Cd2HgTe3 (I4/mmm, no. 139)
functional: DFT-LDA
mean density of states in a window of roughly ±0.2 eV centred on EF: 0.515 states/eV per atom

PdTaF6 (Fm-3m), at 2 GPa
functional: SOGGA
remark: doubtful: the average over energy may be far from the value at the Fermi level itself, and can even change the other way
mean density of states in a window of roughly ±0.2 eV centred on EF: 0.937 states/eV per atom

HfZr4MoSi4 (P4/m, no. 83)
functional: BEEF-vdW
mean density of states in a window of roughly ±0.2 eV centred on EF: 0.499 states/eV per atom

LuAuAg (I4mm)
functional: r²SCAN
mean density of states in a window of roughly ±0.2 eV centred on EF: 0.314 states/eV per atom
Fermi velocity averaged over the Fermi surface: 7.131 10⁵ m/s
Voigt–Reuss–Hill shear modulus: 43.61 GPa
VRH-averaged elastic modulus E: 115.0 GPa
stiffness matrix element C11: 134.8 GPa
stiffness matrix element C12: 94.24 GPa

LaOs2Cd2C (P4/mmm, no. 123)
functional: BLYP
mean density of states in a window of roughly ±0.2 eV centred on EF: 0.650 states/eV per atom

AmOBr, freestanding sheet
functional: GGA-PBEsol
remark: doubtful
mean density of states in a window of roughly ±0.2 eV centred on EF: 1.667 states/eV per atom
spin polarisation of the electronic states near the Fermi level: 100 %

CaCoSb2 (P4/nmm, no. 129), at 2 GPa
functional: HSE
mean density of states in a window of roughly ±0.2 eV centred on EF: 0.241 states/eV per atom
spin polarisation of the electronic states near the Fermi level: 32.38 %
largest on-site spin moment: 1.783 μ_B

Rb2NbCl6 (Fm-3m)
functional: GGA-PBEsol
mean density of states in a window of roughly ±0.2 eV centred on EF: 1.064 states/eV per atom
Voigt–Reuss–Hill shear modulus: 7.47 GPa
VRH-averaged elastic modulus E: 19.04 GPa
stiffness matrix element C11: 21.06 GPa
stiffness matrix element C12: 10.54 GPa
stiffness matrix element C44: 9.45 GPa

HfTi2P4 (Immm, no. 71)
functional: BLYP
mean density of states in a window of roughly ±0.2 eV centred on EF: 0.453 states/eV per atom

ScHfAs (P4/nmm, no. 129)
functional: WC
mean density of states in a window of roughly ±0.2 eV centred on EF: 0.831 states/eV per atom

rutile-type WO2
functional: N12-SX
mean density of states in a window of roughly ±0.2 eV centred on EF: 0.148 states/eV per atom

RuCo2NiAl4 (P4/mmm, no. 123), -1.2% biaxial strain in the (100) plane
functional: r²SCAN
mean density of states in a window of roughly ±0.2 eV centred on EF: 0.300 states/eV per atom
spin polarisation of the electronic states near the Fermi level: 19.06 %
largest on-site spin moment: 0.599 μ_B